ωB97M-V run on the gas-phase reaction Ag(OEt) → Ag(OH) + C2H4 (remark: the program warned about an electronic state) finished: absolute wavenumber of the transition state's imaginary normal mode = 1302 cm-1, breaking C-H bond length in the transition state = 1.607 Å, breaking O-C bond length in the transition state = 1.523 Å, transition-state O-H bond length (bond being formed) = 1.118 Å
PBE0-D3(BJ) run on gas-phase reaction Mg(NiPr2)2 → MgH(NiPr2) + iPrN=CMe2 finished: absolute wavenumber of the transition state's imaginary normal mode = 581 cm-1, breaking C-H bond length in the transition state = 1.771 Å, breaking Mg-N bond length in the transition state = 2.084 Å, transition-state Mg-H bond length (bond being formed) = 1.829 Å
PBE0-D3(BJ) run on gas-phase reaction Ti(N(CH3)2)3Cp → Ti(CH3NCH2)(N(CH3)2)Cp + HN(CH3)2 finished: modulus of the imaginary harmonic frequency of the transition structure = 1425 cm-1, C-H bond length in the transition state (breaking bond) = 1.446 Å, Ti-N bond length in the transition state (breaking bond) = 2.131 Å, forming N-H bond distance at the TS = 1.307 Å
PBE0-D3(BJ) run on the gas-phase reaction WO(NMe2)4 → W(O)H(NMe2)3 + MeN=CH2 finished: absolute wavenumber of the transition state's imaginary normal mode = 226 cm-1, breaking C-H bond length in the transition state = 1.805 Å, breaking W-N bond length in the transition state = 2.424 Å, transition-state W-H bond length (bond being formed) = 1.766 Å
PBE0-D3(BJ) run on gas-phase reaction P(NEtMe)3 → PH(NEtMe)2 + MeN=CHMe finished: absolute wavenumber of the transition state's imaginary normal mode = 816 cm-1, breaking C-H bond length in the transition state = 2.048 Å, breaking P-N bond length in the transition state = 1.625 Å, transition-state P-H bond length (bond being formed) = 1.441 Å
PBE0-D3(BJ) run on gas-phase reaction BiH2(iPr) → BiH + C3H8 finished: absolute wavenumber of the transition state's imaginary normal mode = 1173 cm-1, breaking Bi-H bond length in the transition state = 1.821 Å, breaking Bi-C bond length in the transition state = 2.542 Å, transition-state C-H bond length (bond being formed) = 1.554 Å
PBE0-D3(BJ) run on gas-phase reaction SnH3(NHMe) → SnH4 + HN=CH2 finished: absolute wavenumber of the transition state's imaginary normal mode = 1006 cm-1, breaking C-H bond length in the transition state = 1.453 Å, breaking Sn-N bond length in the transition state = 2.384 Å, transition-state Sn-H bond length (bond being formed) = 1.920 Å
PBE0-D3(BJ) run on gas-phase reaction Hf(OMe)4 → HfH(OMe)3 + HCHO finished: absolute wavenumber of the transition state's imaginary normal mode = 200 cm-1, breaking C-H bond length in the transition state = 2.475 Å, breaking Hf-O bond length in the transition state = 2.622 Å, transition-state Hf-H bond length (bond being formed) = 1.883 Å
PBE0-D3(BJ) run on gas-phase reaction Ga(NEtMe)3 + H2O → Ga(NEtMe)2(OH) + HNEtMe finished: absolute wavenumber of the transition state's imaginary normal mode = 700 cm-1, breaking O-H bond length in the transition state = 1.125 Å, breaking Ga-N bond length in the transition state = 1.962 Å, transition-state N-H bond length (bond being formed) = 1.428 Å, transition-state Ga-O bond length (bond being formed) = 2.061 Å
PBE0-D3(BJ) run on gas-phase reaction SiCl3OC(CH3)(CHC(CH3)(O)) → CH3C(O)CHCCH2 + SiCl3OH finished: modulus of the imaginary harmonic frequency of the transition structure = 1193 cm-1, C-H bond length in the transition state (breaking bond) = 1.223 Å, C-O bond length in the transition state (breaking bond) = 2.242 Å, forming O-H bond distance at the TS = 1.469 Å
PBE0-D3(BJ) run on gas-phase reaction SiI3OC(CH3)(CHC(CH3)(O)) → CH3CCC(CH3)O + SiI3OH finished: modulus of the imaginary harmonic frequency of the transition structure = 1118 cm-1, C-H bond length in the transition state (breaking bond) = 1.197 Å, C-O bond length in the transition state (breaking bond) = 2.251 Å, forming O-H bond distance at the TS = 1.517 Å
PBE0-D3(BJ) run on gas-phase reaction Ta(nPr)Cl4 → TaHCl4 + propene finished: absolute wavenumber of the transition state's imaginary normal mode = 232 cm-1, breaking C-H bond length in the transition state = 1.785 Å, breaking Ta-C bond length in the transition state = 2.456 Å, transition-state Ta-H bond length (bond being formed) = 1.775 Å
ωB97M-V run on the gas-phase reaction BiH2Br → BiH + HBr (remark: spin-contaminated) finished: absolute wavenumber of the transition state's imaginary normal mode = 488 cm-1, breaking Bi-H bond length in the transition state = 2.146 Å, breaking Bi-Br bond length in the transition state = 2.986 Å, transition-state Br-H bond length (bond being formed) = 1.553 Å
PBE0-D3(BJ) run on gas-phase reaction Al(CH3O)Cl2 → AlHCl2 + HCHO finished: modulus of the imaginary harmonic frequency of the transition structure = 387 cm-1, C-H bond length in the transition state (breaking bond) = 2.127 Å, Al-O bond length in the transition state (breaking bond) = 1.933 Å, forming Al-H bond distance at the TS = 1.629 Å
PBE0-D3(BJ) run on gas-phase reaction TeH(iPr) → Te + C3H8 finished: absolute wavenumber of the transition state's imaginary normal mode = 994 cm-1, breaking Te-H bond length in the transition state = 1.704 Å, breaking Te-C bond length in the transition state = 2.491 Å, transition-state C-H bond length (bond being formed) = 1.460 Å
PBE0-D3(BJ) run on gas-phase reaction Co(acac)3 + HF → CoF(acac)2 + Hacac, acac: acetylacetonato finished: absolute wavenumber of the transition state's imaginary normal mode = 126 cm-1, breaking F-H bond length in the transition state = 0.958 Å, breaking Co-O bond length in the transition state = 3.025 Å, transition-state O-H bond length (bond being formed) = 1.485 Å, transition-state Co-F bond length (bond being formed) = 2.735 Å
PBE0-D3(BJ) run on gas-phase reaction Si(NEt2)4 + HF → SiF(NEt2)3 + HNEt2 finished: absolute wavenumber of the transition state's imaginary normal mode = 212 cm-1, breaking F-H bond length in the transition state = 1.445 Å, breaking Si-N bond length in the transition state = 1.924 Å, transition-state N-H bond length (bond being formed) = 1.065 Å, transition-state Si-F bond length (bond being formed) = 2.218 Å
PBE0-D3(BJ) run on gas-phase reaction IrCl(CO)2 + H2 → IrH(CO)2 + HCl finished: absolute wavenumber of the transition state's imaginary normal mode = 522 cm-1, internuclear distance of the partially broken H-H bond in the activated complex = 1.786 Å, breaking Ir-Cl bond length in the transition state = 2.465 Å, transition-state Cl-H bond length (bond being formed) = 1.315 Å, transition-state Ir-H bond length (bond being formed) = 1.667 Å
PBE0-D3(BJ) run on gas-phase reaction Al(CH3CH(CH2)CH3)2F → Al(CH3CH(CH2)CH3)(CH3)F + CH3CHCH2 finished: modulus of the imaginary harmonic frequency of the transition structure = 459 cm-1, carbon–carbon distance in the transition structure (bond being broken) = 2.152 Å, Al-C bond length in the transition state (breaking bond) = 2.013 Å, forming Al-C bond distance at the TS = 2.108 Å
PBE0-D3(BJ) run on gas-phase reaction Mo(acac)3 + NH3 → Mo(NH2)(acac)2 + Hacac, acac: acetylacetonato finished: absolute wavenumber of the transition state's imaginary normal mode = 354 cm-1, breaking N-H bond length in the transition state = 1.649 Å, breaking Mo-O bond length in the transition state = 2.247 Å, transition-state O-H bond length (bond being formed) = 1.062 Å, transition-state Mo-N bond length (bond being formed) = 2.071 Å
PBE0-D3(BJ) run on the gas-phase reaction P(OEt)3 + H2O → P(OH)(OEt)2 + EtOH finished: absolute wavenumber of the transition state's imaginary normal mode = 215 cm-1, breaking O-H bond length in the transition state = 1.528 Å, breaking P-O bond length in the transition state = 2.094 Å, transition-state O-H bond length (bond being formed) = 1.012 Å, transition-state P-O bond length (bond being formed) = 1.995 Å
PBE0-D3(BJ) run on the gas-phase reaction InMe2(O2CH) → InHMe2 + CO2 finished: absolute wavenumber of the transition state's imaginary normal mode = 554 cm-1, breaking C-H bond length in the transition state = 1.650 Å, breaking In-O bond length in the transition state = 2.433 Å, transition-state In-H bond length (bond being formed) = 1.859 Å
PBE0-D3(BJ) run on gas-phase reaction ScH3 + H2O → ScH2(OH) + H2 finished: absolute wavenumber of the transition state's imaginary normal mode = 772 cm-1, breaking O-H bond length in the transition state = 1.130 Å, breaking Sc-H bond length in the transition state = 1.962 Å, rTS(H-H, forming) = 1.183 Å, transition-state Sc-O bond length (bond being formed) = 2.063 Å
PBE0-D3(BJ) run on gas-phase reaction SnBr4 + HF → SnFBr3 + HBr finished: absolute wavenumber of the transition state's imaginary normal mode = 454 cm-1, breaking F-H bond length in the transition state = 1.235 Å, breaking Sn-Br bond length in the transition state = 2.923 Å, transition-state Br-H bond length (bond being formed) = 1.612 Å, transition-state Sn-F bond length (bond being formed) = 2.056 Å
PBE0-D3(BJ) run on gas-phase reaction AlH3(NMe3) + NH3 → AlH2(NH2)(NMe3) + H2 finished: absolute wavenumber of the transition state's imaginary normal mode = 1118 cm-1, breaking N-H bond length in the transition state = 1.404 Å, breaking Al-H bond length in the transition state = 1.970 Å, rTS(H-H, forming) = 0.971 Å, transition-state Al-N bond length (bond being formed) = 1.935 Å
PBE0-D3(BJ) run on gas-phase reaction Al(CH3)ClF → AlCl + CH3F finished: modulus of the imaginary harmonic frequency of the transition structure = 785 cm-1, Al-F bond length in the transition state (breaking bond) = 1.799 Å, Al-C bond length in the transition state (breaking bond) = 2.682 Å, forming C-F bond distance at the TS = 1.835 Å
PBE0-D3(BJ) run on gas-phase reaction SnH3(SiH3) → SnH2 + SiH4 finished: absolute wavenumber of the transition state's imaginary normal mode = 419 cm-1, breaking Sn-H bond length in the transition state = 1.906 Å, breaking Sn-Si bond length in the transition state = 2.609 Å, transition-state Si-H bond length (bond being formed) = 1.804 Å
PBE0-D3(BJ) run on gas-phase reaction Pt(CH3)2(CO)2 → Pt(CO)2 + C2H6 finished: modulus of the imaginary harmonic frequency of the transition structure = 515 cm-1, Pt-C bond length in the transition state (breaking bond) = 2.211 Å, transition-state C–C distance for the bond being formed = 2.056 Å
PBE0-D3(BJ) run on gas-phase reaction V(NEt2)4 + NH3 → V(NH2)(NEt2)3 + HNEt2 finished: absolute wavenumber of the transition state's imaginary normal mode = 1094 cm-1, breaking N-H bond length in the transition state = 1.327 Å, breaking V-N bond length in the transition state = 2.157 Å, transition-state N-H bond length (bond being formed) = 1.240 Å, transition-state V-N bond length (bond being formed) = 2.210 Å
PBE0-D3(BJ) run on gas-phase reaction Lu(OtBu)3 → Lu(OH)(OtBu)2 + Me2C=CH2 finished: absolute wavenumber of the transition state's imaginary normal mode = 1995 cm-1, breaking C-H bond length in the transition state = 1.383 Å, breaking O-C bond length in the transition state = 1.905 Å, transition-state O-H bond length (bond being formed) = 1.253 Å
PBE0-D3(BJ) run on gas-phase reaction GaMe2(NHtBu) → GaMe2(NH2) + Me2C=CH2 finished: absolute wavenumber of the transition state's imaginary normal mode = 1294 cm-1, breaking C-H bond length in the transition state = 1.653 Å, breaking N-C bond length in the transition state = 1.577 Å, transition-state N-H bond length (bond being formed) = 1.163 Å
PBE0-D3(BJ) run on gas-phase reaction InCp + H2O → In(OH) + CpH finished: absolute wavenumber of the transition state's imaginary normal mode = 883 cm-1, breaking O-H bond length in the transition state = 1.362 Å, breaking In-C bond length in the transition state = 3.507 Å, transition-state C-H bond length (bond being formed) = 1.296 Å, transition-state In-O bond length (bond being formed) = 2.164 Å